First-principles data

Compound; Theory; Remark; Result
In monomer at a close-packed step on Au(100); transition-state theory on PBEsol with r²SCAN+rVV10's prefactor; "the same calculation in r2SCAN+rVV10 missed its lab check on barriers; the prefactor is assumed, and may be tenfold off"; "rate per path of descending the step by exchange (25 °C) 4700 s⁻¹; rate per path of descending the step by exchange (100 °C) 280000 s⁻¹; rate per path of descending the step by exchange (250 °C) 2.8e+07 s⁻¹; rate per path of descending the step by exchange (400 °C) 3.7e+08 s⁻¹"
single adatom of Co at a step of type A (square microfacet) on Pd(111); transition-state theory on RPBE with PBEsol's prefactor; "the same calculation in r2SCAN+rVV10 missed its lab check on barriers; the adatom is metastable, as it's lower once it enters or rearranges the surface; the slab's magnetism may be an artefact; the prefactor is assumed, and may be tenfold off"; "rate per path of descending the step by exchange (25 °C) 4.5e+10 s⁻¹; rate per path of descending the step by exchange (100 °C) 1.1e+11 s⁻¹"
Sn monomer at a close-packed step on Rh(100); transition-state theory on PBEsol; "the same calculation in r2SCAN+rVV10 missed its lab check on barriers; the prefactor is assumed, and may be tenfold off"; "rate per path of descending the step by exchange (25 °C) 3.2e-12 s⁻¹; rate per path of descending the step by exchange (100 °C) 2.1e-07 s⁻¹; rate per path of descending the step by exchange (250 °C) 0.064 s⁻¹; rate per path of descending the step by exchange (400 °C) 70 s⁻¹"
a single Nb adatom at a B step (with a triangular microfacet) of Pt(111); transition-state theory on RPBE with PBEsol's prefactor; "the same calculation in r2SCAN+rVV10 missed its lab check on barriers; the adatom is metastable, as it's lower once it enters or rearranges the surface; the program warned about an electronic state; the prefactor is assumed, and may be tenfold off; only a scale, as the barrier is under 3 kT"; "rate per path of descending the step by exchange (100 °C) 2.1e+11 s⁻¹; rate per path of descending the step by exchange (250 °C) 4.9e+11 s⁻¹; rate per path of descending the step by exchange (400 °C) 7.9e+11 s⁻¹"
Ag monomer at a close-packed step on Ni(100); transition-state theory on r²SCAN+rVV10 with RPBE's prefactor; "this method missed its lab check on barriers; the prefactor is assumed, and may be tenfold off"; "rate per path of descending the step by exchange (25 °C) 1.1e-07 s⁻¹; rate per path of descending the step by exchange (100 °C) 0.00082 s⁻¹; rate per path of descending the step by exchange (250 °C) 21 s⁻¹; rate per path of descending the step by exchange (400 °C) 5800 s⁻¹"
one adsorbed molybdenum atom at a step with a triangular microfacet (B type) on the (111) surface of silver; transition-state theory on r²SCAN+rVV10; "this method missed its lab check on barriers; the adatom is metastable, as it's lower once it enters or rearranges the surface; the prefactor is assumed, and may be tenfold off"; "rate per path of descending the step by exchange (25 °C) 1.1e+10 s⁻¹; rate per path of descending the step by exchange (100 °C) 2.8e+10 s⁻¹"
W monomer at a close-packed step on Nb(110); transition-state theory on PBEsol; "the same calculation in r2SCAN+rVV10 missed its lab check on barriers; the adatom is metastable, as it's lower once it enters or rearranges the surface; the prefactor is assumed, and may be tenfold off"; rate per path of descending the step by exchange (25 °C) 3.3e+10 s⁻¹
single adatom of Sb at a step of type A (square microfacet) on Re(0001); transition-state theory on RPBE with r²SCAN+rVV10's prefactor; "the same calculation in r2SCAN+rVV10 missed its lab check on barriers; the prefactor is assumed, and may be tenfold off"; "rate per path of descending the step by exchange (25 °C) 0.97 s⁻¹; rate per path of descending the step by exchange (100 °C) 270 s⁻¹; rate per path of descending the step by exchange (250 °C) 160000 s⁻¹; rate per path of descending the step by exchange (400 °C) 5.5e+06 s⁻¹"
one adsorbed magnesium atom at a step with a triangular microfacet (B type) on the (111) surface of aluminum; transition-state theory on PBEsol with r²SCAN+rVV10's prefactor; "the same calculation in r2SCAN+rVV10 missed its lab check on barriers; the prefactor is assumed, and may be tenfold off; only a scale, as the barrier is under 3 kT"; "rate per path of descending the step by exchange (25 °C) 6.3e+11 s⁻¹; rate per path of descending the step by exchange (100 °C) 8.5e+11 s⁻¹; rate per path of descending the step by exchange (250 °C) 1.2e+12 s⁻¹; rate per path of descending the step by exchange (400 °C) 1.4e+12 s⁻¹"
one adsorbed zirconium atom at a step with a triangular microfacet (B type) on the (0001) surface of hafnium; transition-state theory on RPBE with PBEsol's prefactor; "the same calculation in r2SCAN+rVV10 missed its lab check on barriers; the program warned about an electronic state; the prefactor is assumed, and may be tenfold off"; "rate per path of descending the step by exchange (25 °C) 2.6e+10 s⁻¹; rate per path of descending the step by exchange (100 °C) 5.8e+10 s⁻¹"
a single Bi adatom at a B step (with a triangular microfacet) of Cu(111); transition-state theory on r²SCAN+rVV10; "this method missed its lab check on barriers; the prefactor is assumed, and may be tenfold off; only a scale, as the barrier is under 3 kT"; "rate per path of descending the step by exchange (25 °C) 1.4e+11 s⁻¹; rate per path of descending the step by exchange (100 °C) 2.1e+11 s⁻¹; rate per path of descending the step by exchange (250 °C) 3.3e+11 s⁻¹; rate per path of descending the step by exchange (400 °C) 4.2e+11 s⁻¹"
one adsorbed copper atom at a step with a triangular microfacet (B type) on the (0001) surface of zinc; transition-state theory on RPBE with r²SCAN+rVV10's prefactor; "the same calculation in r2SCAN+rVV10 missed its lab check on barriers; the prefactor is assumed, and may be tenfold off; only a scale, as the barrier is under 3 kT"; "rate per path of descending the step by exchange (25 °C) 7.2e+11 s⁻¹; rate per path of descending the step by exchange (100 °C) 9.3e+11 s⁻¹; rate per path of descending the step by exchange (250 °C) 1.2e+12 s⁻¹; rate per path of descending the step by exchange (400 °C) 1.4e+12 s⁻¹"